Calculated properties

Nd3TaO7 (Cmcm, No. 63) by r2SCAN -> electron band mass 2.60 mₑ
Ba5Sm8Mn4O21 (I4/m, No. 87) by r2SCAN+U -> electron band mass 2.80 mₑ
Rb2Cd2Te2S (C2/m, No. 12) by r2SCAN+rVV10 -> electron band mass 0.28 mₑ
LaYTe3 (Cmcm, No. 63) by r2SCAN+rVV10 -> electron band mass 0.56 mₑ
Rb2NaInI4 (P2/m) by r2SCAN+rVV10 -> electron band mass 0.59 mₑ
Sr5Si2N6 (C2/c, No. 15) by r2SCAN -> electron band mass 0.45 mₑ
Bi10Mo3O24 (C2, No. 5) by r2SCAN -> electron band mass 3.90 mₑ
Ba2Sr3As4 (P21/c, No. 14) by r2SCAN+rVV10 -> electron band mass 0.99 mₑ